Computed values

We ran PBEsol on a Li-on-Mn substitution (next to 4 Co and 4 Mn) in cubic Mn2CoAl intermetallic in F-43m, #216 (1 in 16) (remark: doubtful: the moment doesn't fit the electron count, so bands are partly filled on this k-mesh) and found that its net magnetic moment of the simulation cell (spin only) is 10.22 Bohr magnetons and its largest single-site spin moment (m_max) is 2.462 Bohr magnetons. When a (101) slab of scheelite-type lutetium orthovanadate in I41/a, #88 (9.0 Å film) is calculated with r2SCAN+D3(BJ)-ATM, the conduction band minimum below the vacuum level is 2.94 eV. When hexagonal CaAuAl intermetallic in P-62m, #189 is calculated with PET-OMAD-S (machine-learned potential) (remark: without LO-TO splitting), the highest Γ-point phonon frequency is 269 cm⁻¹. We ran PET-OMat-S (machine-learned potential) on orthorhombic Ti3VRu2Si4 (titanium vanadium ruthenium silicide) in Amm2, #38 and found that its compression modulus is 173 GPa.